Calculated properties

Crystal & Space group & System & Functional & Remark & E_vac − EF [eV] & experiment \\
\hline
CaIn2Pd4 & - & (100)-oriented film, roughly 12 angstroms thick, using the ordered phase's crystallographic axes, outermost calcium atoms replaced by magnesium & r2SCAN & - & 4.2 & - \\
Ti2NbSi6 & C222 & (001) surface, 13.1 Å film & LDA & - & 4.1 & - \\
(001)-oriented BaPdSn surface & P213, cubic & 3.5 Å thick film & r2SCAN & - & 3.5 & - \\
(001)-oriented O3TiW surface & C2/m, monoclinic & 13.3 Å thick film & MS0 & - & 2.8 & - \\
(001)-oriented Pd8Pt2Rh surface & C2/m, monoclinic & 11.8 Å thick film & SOGGA & - & 5.0 & - \\
BiNiZr & Cmcm, orthorhombic & freestanding sheet, layer count 1 & LDA & - & 4.5 & - \\
(100)-oriented As2Rh2Y surface & P4/nmm, tetragonal & 4.2 Å thick film & r2SCAN+SOC & - & 4.3 & - \\
NiS6Ta2 & - & point defect Va(S)⁰ (next to 1 Ni) in a sheet, 27-atom supercell & r2SCAN & - & 5.4 & - \\
LaGa3 & C2/m & (100) surface, 10.9 Å film & r2SCAN & - & 3.7 & - \\
Mn & Pm-3n & (111) surface, 4.1 Å film & r2SCAN & doubtful & 3.5 & Mn (I-43m): work function = 3.83 eV (recommended value) \\
V3Cr3Ge2 & R32 & (10-10) surface, 7.5 Å film & r2SCAN & - & 4.3 & - \\
(10-10)-oriented In3PtSn2Y3 surface & P-62m, hexagonal & 19.5 Å thick film & PBEsol & - & 3.4 & - \\
(110)-oriented Ga2In3Te5 surface & I4/mmm, tetragonal & 12.1 Å thick film & HSE06 & - & 4.5 & - \\
Hf3Zr6N & Cmc21 & (110) surface, 8.3 Å film & HSE03 & - & 3.6 & - \\
(010)-oriented GaSe2Y3 surface & Immm, orthorhombic & 8.6 Å thick film & HSE06 & - & 3.3 & - \\
(001)-oriented BaCa2Sn surface & Cmcm, orthorhombic & 18.0 Å thick film & PBEsol & - & 2.4 & - \\
(001)-oriented AlCu2 surface & Cmcm, orthorhombic & 10.6 Å thick film & r2SCAN & - & 4.8 & - \\
(11-20)-oriented As2IrLa surface & R-3m, rhombohedral & 4.1 Å thick film & GAM & - & 3.5 & - \\
(110)-oriented AlTi2Zn surface & P4/mmm, tetragonal & 9.9 Å thick film & HSE06 & - & 4.0 & - \\
(100)-oriented FeSiTa surface & Pnma, orthorhombic & 9.2 Å thick film & HSE06 & doubtful & 4.9 & - \\
Ir4CoAl5 & P4/mmm & (110) surface, 8.4 Å film & BEEF-vdW & - & 5.2 & - \\
SrPtZn & Pnma & (010) surface, 8.9 Å film & LDA & - & 3.4 & - \\
La2Ir & P-3m1 & (10-10) surface, 7.3 Å film & r2SCAN+SOC & - & 2.5 & - \\
W2Si3Ge & Amm2 & (010) surface, 4.6 Å film & PBEsol & - & 4.7 & - \\